orthorhombic calcium niobium fluoride CaNb₂F₁₁ (space group Ibam) by r²SCAN => net magnetic moment 0.1 μB/atom
Ta2Ni3Si (space group P63/mmc) by r²SCAN => theoretical band gap 0.0 eV
BaYbAsBr (space group R3m) by r2SCAN+rVV10 => states at the Fermi level per eV per atom of its element (Ba 5d) 0.037, states at the Fermi level per eV per atom of its element (Yb 5d) 0.023, states at the Fermi level per eV per atom of its element (Yb 4f) 2.77, states at the Fermi level per eV per atom of its element (As 4s) 0.00, states at the Fermi level per eV per atom of its element (As 4p) 0.016, states at the Fermi level per eV per atom of its element (Br 4p) 0.004
monoclinic Sr-Au-Bi compound Sr₂Au₂Bi₃ (space group C2/m) by r2SCAN+rVV10 => resistivity times mean free path along worst axis 51.3 ×10⁻¹⁶ Ω m²
monoclinic ordered CaSe₀.₂S₀.₈ (space group C2/m) by r2SCAN shifted to the HSE06 gap => refractive index at long wavelengths 2.15, electronic permittivity 4.64, refractive index at 589 nm 2.24, birefringence at long wavelengths 0.001, birefringence at 589 nm 0.001, Abbe number 19
Cu2AgGa2 (space group Cmmm) by r²SCAN => colour CIELAB (L*) 86, colour CIELAB (a*) 2, colour CIELAB (b*) 2, colour CIELAB (C*) 2
monoclinic scandium zirconium nitride Sc₅Zr₄N₁₀ (space group C2/m) by r²SCAN => elastic constant (C44) 152 GPa, elastic constant (C55) 152 GPa, elastic constant (C66) 154 GPa, elastic constant (C15) 0.0 GPa, elastic constant (C25) 7.9 GPa, elastic constant (C35) -6.7 GPa
tetragonal lanthanum rhodium platinum silicide La₂RhPt₃Si₄ (space group P-4m2) by r²SCAN => sizes of spin moments (with spin-orbit coupling, Rh) 0.18 μB, net spin moment (with spin-orbit coupling) 0.28 μB per formula unit
tetragonal silver gold telluride AgAuTe₂ (space group P4/mmm) by r²SCAN => states at the Fermi level 0.49 per eV per atom
tetragonal potassium magnesium phosphide KMgP (space group P4/nmm) by r²SCAN => field gradient Vzz (K) 0.082 ×10²¹ V/m², field gradient's asymmetry (K) 0.00, quadrupole coupling size (K) 0.120 MHz, highest NQR line (K) 0.060 MHz, field gradient Vzz (Mg) 0.72 ×10²¹ V/m², field gradient's asymmetry (Mg) 0.00
tetragonal lanthanum bismuth arsenide La₅BiAs₄ (space group I4/mmm) by HSE => theoretical band gap 0.0 eV
monoclinic cesium neptunium fluoride CsNp₂F₈ (space group C2/m) by r2SCAN+U => states at the Fermi level per eV per atom of its element (Np 6d) 0.036, states at the Fermi level per eV per atom of its element (Np 5f) 3.96, states at the Fermi level per eV per atom of its element (F 2p) 0.050